Simulation summary

## P substituting for one Ni atom at a depth of 4.2 Å in Al/Ni-terminated NiAl(110)
r2SCAN+rVV10 on rescaled rev-vdW-DF2 geometries results
remark: the same calculation in rev-vdW-DF2 missed its lab check on pure metals
substitutional formation energy E_f (μ_P from gaseous PH3 minus 3/2 H2, μ_Ni from ferromagnetic solid Ni): 2.24 eV

## As in place of one Si atom 2.8 Å below the Si/Ti-terminated C54-TiSi2(131) surface, axes a < b < c
r2SCAN+rVV10 on rescaled rev-vdW-DF2 geometries results
remark: the same calculation in rev-vdW-DF2 missed its lab check on pure metals
substitution energy of As for Si (As referenced to gas-phase AsH3 minus 3/2 H2, Si to solid Si): -0.65 eV
energy change on moving the impurity to this site from an equivalent site 4.6 Å below the surface: 0.08 eV

## Ta in place of one Mo atom 4.6 Å below the Mo/Si-terminated tetragonal MoSi2(110) surface
rev-vdW-DF2 results
remark: this method missed its lab check on pure metals
substitution energy of Ta for Mo relative to bulk Ta and bulk Mo: 0.42 eV

## As in place of one Pt atom 4.0 Å below the Si-terminated PtSi(011) surface, axes b < a < c
RPBE on rescaled rev-vdW-DF2 geometries results
remark: the same calculation in rev-vdW-DF2 missed its lab check on pure metals
substitution energy of As for Pt (As referenced to gas-phase AsH3 minus 3/2 H2, Pt to solid Pt): 2.76 eV

## Rh(110) slab with a single Pt-for-Rh substitution at 4.0 Å depth
BEEF-vdW on rescaled rev-vdW-DF2 geometries results
remark: the same calculation in rev-vdW-DF2 missed its lab check on pure metals
substitution energy of Pt for Rh relative to bulk Pt and bulk Rh: -0.02 eV
energy change on moving the impurity to this site from an equivalent site 5.2 Å below the surface: 0.00 eV

## Ga in place of one W atom 2.2 Å below the W(110) surface
BEEF-vdW on rescaled rev-vdW-DF2 geometries results
remark: the same calculation in rev-vdW-DF2 missed its lab check on pure metals
substitution energy of Ga for W (Ga referenced to gas-phase GaH3 minus 3/2 H2, W to solid W): -0.40 eV
energy change on moving the impurity to this site from an equivalent site 4.4 Å below the surface: 0.14 eV

## single Si-on-Co antisite defect 3.8 Å under the CoSi2(110) surface with Co/Si termination
rev-vdW-DF2 results
remark: this method missed its lab check on pure metals
substitution energy of Si for Co relative to solid Si and ferromagnetic bulk Co: 1.98 eV

## Cl substituting for one Si atom at a depth of 4.9 Å in Ni/Si-terminated NiSi(111), axes b < a < c
r2SCAN+rVV10 on rescaled rev-vdW-DF2 geometries results
remark: the same calculation in rev-vdW-DF2 missed its lab check on pure metals
E_f(Cl_Si) vs. HCl(g) − 0.5 H2(g) and solid Si: 3.19 eV

## single Ga_Al defect 2.8 Å beneath the Al-terminated RuAl(100) surface
BEEF-vdW on rescaled rev-vdW-DF2 geometries results
remark: the same calculation in rev-vdW-DF2 missed its lab check on pure metals
substitution energy of Ga for Al (Ga referenced to gas-phase GaH3 minus 3/2 H2, Al to solid Al): -0.59 eV
energy change on moving the impurity to this site from an equivalent site 5.8 Å below the surface: 0.00 eV

## Ti in place of one Mo atom 2.3 Å below the stepped Mo(321) surface
rev-vdW-DF2 results
remark: this method missed its lab check on pure metals
substitution energy of Ti for Mo relative to bulk Ti and bulk Mo: -0.95 eV
energy change on moving the impurity to this site from an equivalent site 4.0 Å below the surface: -0.10 eV

## Sb in place of one Ta atom 4.0 Å below the Al-terminated Al3Ta(110) surface, Sb relaxes off the site
BEEF-vdW on rescaled rev-vdW-DF2 geometries results
remark: the same calculation in rev-vdW-DF2 missed its lab check on pure metals
substitution energy of Sb for Ta (Sb referenced to gas-phase SbH3 minus 3/2 H2, Ta to solid Ta): 1.76 eV

## Sb in place of one Si atom 3.5 Å below the Ni-terminated δ-Ni2Si(100) surface, axes b < a < c
BEEF-vdW on rescaled rev-vdW-DF2 geometries results
remark: the same calculation in rev-vdW-DF2 missed its lab check on pure metals; the clean slab may be magnetic
substitution energy of Sb for Si (Sb referenced to gas-phase SbH3 minus 3/2 H2, Si to solid Si): 0.47 eV

## Al substituting for one Si atom at a depth of 0.6 Å in Co/Si-terminated CoSi(100)
BEEF-vdW on rescaled rev-vdW-DF2 geometries results
remark: the same calculation in rev-vdW-DF2 missed its lab check on pure metals; the clean slab may be magnetic
substitution energy of Al for Si relative to bulk Al and bulk Si: 0.06 eV

## N in place of one Si atom in the top plane of the Si-terminated MnP-type RhSi(011) surface, axes b < a < c, N relaxes off the site
r2SCAN+rVV10 on rescaled rev-vdW-DF2 geometries results
remark: the same calculation in rev-vdW-DF2 missed its lab check on pure metals; metastable, as the impurity lies lower away from the site
substitution energy of N for Si (N referenced to gas-phase NH3 minus 3/2 H2, Si to solid Si): 3.92 eV
energy change on moving the impurity to this site from an equivalent site 4.2 Å below the surface: -0.89 eV

## Ta substituting for one Al atom at a depth of 4.9 Å in Al/Sc-terminated Al3Sc(111)
rev-vdW-DF2 results
remark: this method missed its lab check on pure metals
substitution energy of Ta for Al relative to bulk Ta and bulk Al: 1.40 eV

## Si in place of one Ir atom in the top plane of the stepped Ir(211) surface
BEEF-vdW on rescaled rev-vdW-DF2 geometries results
remark: the same calculation in rev-vdW-DF2 missed its lab check on pure metals
substitution energy of Si for Ir relative to bulk Si and bulk Ir: -1.78 eV
energy change on moving the impurity to this site from an equivalent site 4.6 Å below the surface: -1.54 eV

## Ru in place of one Cu atom in the top plane of the Cu(100) surface
r2SCAN+rVV10 on rescaled rev-vdW-DF2 geometries results
remark: the same calculation in rev-vdW-DF2 missed its lab check on pure metals
substitution energy of Ru for Cu relative to bulk Ru and bulk Cu: 1.75 eV
energy change on moving the impurity to this site from an equivalent site 5.4 Å below the surface: 0.76 eV

## Ru(0001) slab with a single Cl-for-Ru substitution at 4.2 Å depth
r2SCAN+rVV10 on rescaled rev-vdW-DF2 geometries results
remark: the same calculation in rev-vdW-DF2 missed its lab check on pure metals
E_f(Cl_Ru) vs. HCl(g) − 0.5 H2(g) and solid Ru: 4.53 eV